Calculated properties

a collision-limit estimate on r2SCAN-D4//PBE0-D3(BJ) run on gas-phase reaction SiMe3(OSiH3) → SiMe3 + OSiH3 (remark: not checked against measurements) finished: upper bound on log10(k∞/s⁻¹) at 200 °C = -40.7, upper bound on log10(k∞/s⁻¹) at 300 °C = -30.3, upper bound on log10(k∞/s⁻¹) at 400 °C = -23.0
a collision-limit estimate on ωB97M(2)//PBE0-D3(BJ) run on gas-phase reaction Zr(NHMe)(OMe)3 → Zr(OMe)3 + NHMe (remark: not checked against measurements) finished: upper bound on log10(k∞/s⁻¹) at 200 °C = -22.0, upper bound on log10(k∞/s⁻¹) at 300 °C = -14.8, upper bound on log10(k∞/s⁻¹) at 400 °C = -9.6
a collision-limit estimate on ωB97M(2)//PBE0-D3(BJ) run on gas-phase reaction Al(thd)3 → Al(thd)2 + thd, thd: 2,2,6,6-tetramethyl-3,5-heptanedionato (remark: not checked against measurements; the program warned about an electronic state) finished: upper bound on log10(k∞/s⁻¹) at 200 °C = -32.8, upper bound on log10(k∞/s⁻¹) at 300 °C = -23.2, upper bound on log10(k∞/s⁻¹) at 400 °C = -16.4
a collision-limit estimate on ωB97M-V//PBE0-D3(BJ) run on gas-phase reaction YCl2(OiPr) → YCl2 + OiPr (remark: not checked against measurements) finished: upper bound on log10(k∞/s⁻¹) at 200 °C = -36.8, upper bound on log10(k∞/s⁻¹) at 300 °C = -27.1, upper bound on log10(k∞/s⁻¹) at 400 °C = -20.3